First-principles data

DFT (r2SCAN) run on UHf3C4 [Cmmm], (201) surface (remark: on (201), with the saddle 0.09 eV below the gas) finished: barrier to splitting gaseous NH3 in r2SCAN = 0.00 eV
DFT (r2SCAN) run on TiSn₃ (101) surface [#136] (remark: on (101), N next to Ti, H to Sn and Ti) finished: barrier to splitting gaseous NH3 in r2SCAN = 0.05 eV, barrier to splitting adsorbed NH3 in r2SCAN = 1.24 eV, transition-state energy for splitting NH3 in r2SCAN = 0.05 eV
DFT (r2SCAN) run on LiMoO₃ (101̄1) surface [#161] (remark: on the O side of (10−11), nearest to Mo and O) finished: barrier to splitting gaseous NH3 in r2SCAN = 0.00 eV, barrier to splitting adsorbed NH3 in r2SCAN = 1.05 eV, transition-state energy for splitting NH3 in r2SCAN = 0 eV, energy of NH3's fragments side by side in r2SCAN = -0.07 eV
DFT (r2SCAN) run on Sm₂HfN₃ (010) surface [#70] (remark: on (010), with the saddle 0.32 eV below the gas) finished: barrier to splitting gaseous NH3 in r2SCAN = 0.00 eV
DFT (r2SCAN) run on BaCuP (101̄2) surface [#194] (remark: on (10−12), nearest to Ba and P) finished: barrier to splitting gaseous NH3 in r2SCAN = 0.01 eV, barrier to splitting adsorbed NH3 in r2SCAN = 0.77 eV, transition-state energy for splitting NH3 in r2SCAN = 0.01 eV, energy of NH3's fragments side by side in r2SCAN = -0.77 eV
DFT (r2SCAN) run on Ba4GeO3 [P21/m], (103) surface (remark: on (103), with the saddle 0.35 eV below the gas) finished: barrier to splitting gaseous NH3 in r2SCAN = 0.00 eV
DFT (r2SCAN) run on Sc₂CSe (101̄2) surface [#194] (remark: on (10−12), with the saddle 0.76 eV below the gas) finished: barrier to splitting gaseous NH3 in r2SCAN = 0.00 eV
DFT (r2SCAN) run on MoNi₁₄Si (101) surface [#123] (remark: on the MoNi7 side of (101), with the saddle 0.23 eV below the gas) finished: barrier to splitting gaseous NH3 in r2SCAN = 0.00 eV
DFT (r2SCAN) run on YNi₄Ge (112̄1) surface [#187] (remark: on (11−21), with the saddle 0.48 eV below the gas) finished: barrier to splitting gaseous NH3 in r2SCAN = 0.00 eV
DFT (r2SCAN) run on MgTiVO4 [P4122], (001) surface (remark: on (001), with the saddle 0.10 eV below the gas) finished: barrier to splitting gaseous NH3 in r2SCAN = 0.00 eV
DFT (r2SCAN) run on ordered Ca₂Ge₀.₅Si₀.₅ (010) surface [#26] (remark: on (010), with the saddle 0.18 eV below the gas) finished: barrier to splitting gaseous NH3 in r2SCAN = 0.00 eV
DFT (r2SCAN) run on Ta5C4H [I4/m], (001) surface (remark: on (001), N next to Ta, H to C and Ta) finished: barrier to splitting gaseous NH3 in r2SCAN = 0.32 eV, barrier to splitting adsorbed NH3 in r2SCAN = 1.42 eV, transition-state energy for splitting NH3 in r2SCAN = 0.32 eV
DFT (r2SCAN) run on Nd₅NSe₄ (101̄) surface [#12] (remark: on (10−1), with the saddle 0.31 eV below the gas) finished: barrier to splitting gaseous NH3 in r2SCAN = 0.00 eV
DFT (r2SCAN) run on CaNiAs (101) surface [#62] (remark: on (101), with the saddle 0.09 eV below the gas) finished: barrier to splitting gaseous NH3 in r2SCAN = 0.00 eV
DFT (r2SCAN) run on AlB2-type magnesium diboride (0001) surface (remark: on (0001), N next to Mg, H to B and Mg) finished: barrier to splitting gaseous NH3 in r2SCAN = 0.02 eV, barrier to splitting adsorbed NH3 in r2SCAN = 1.02 eV, transition-state energy for splitting NH3 in r2SCAN = 0.02 eV
DFT (r2SCAN) run on HfCu6Ga2Al2Ge2 [Immm], (010) surface (remark: on the HfGa2Ge2 side of (010), with the saddle 0.18 eV below the gas) finished: barrier to splitting gaseous NH3 in r2SCAN = 0.00 eV